SrMnNiGe2 [F222], F222 order
functional: SOGGA
density of states N(E) averaged over approximately E_F ± 0.4 eV: 0.721 states/eV per atom
DOS spin polarization near E_F: -7.45 %
largest on-site spin moment: 3.282 Bohr magnetons

COS (carbonyl sulfide) [R3m], at a pressure of 2 GPa
functional: r2SCAN+D3(BJ)-ATM
computed band gap: 4.75 eV

Hf2Ti2IrCu intermetallic [P4/mmm]
functional: PET-OMat-S (machine-learned potential)
atomic volume: 17.1 A^3/atom

Li4NCl [R-3m], -1.5% isotropic strain within the (10-10) plane
functional: optB88-vdW
atomic volume: 12.2 A^3/atom

Ca4Bi4O8IBr3 [Cm]
functional: DFT (PBEsol)
remark: doubtful: the k-points may have missed a band edge, or a crossing of bands
effective mass of electrons: 0.64 mₑ

Hf3TaTi4 intermetallic [P4/mmm]
functional: DFT (PBEsol)
ΔE_f: 0.09 eV per atom

MnFe3Pb4 intermetallic [R3]
functional: PET-OMat-S (machine-learned potential)
atomic volume: 20.2 A^3/atom

SbBPAs [R3m]
functional: rVV10
density of states N(E) averaged over approximately E_F ± 0.2 eV: 0.235 states/eV per atom
mean Fermi speed: 12.48 10⁵ m/s

CrRh3 intermetallic [Pm-3m]
functional: r2SCAN meta-GGA
atomic volume: 13.6 A^3/atom

MoW3S7Te [P3m1]
functional: HSE06+D3(BJ)
computed lowest direct bandgap: 1.539 eV

iridium germanide Ir3Ge [Fm-3m]
functional: DFT (PBEsol)
ΔE_f: 0.37 eV per atom

manganese cadmium bismuth sulfide MnCd2Bi3S6 [C2/m]
functional: r2SCAN meta-GGA
remark: not the ground state
density of states N(E) averaged over approximately E_F ± 0.4 eV: 0.376 states/eV per atom
DOS spin polarization near E_F: 4.73 %
largest on-site spin moment: 3.007 Bohr magnetons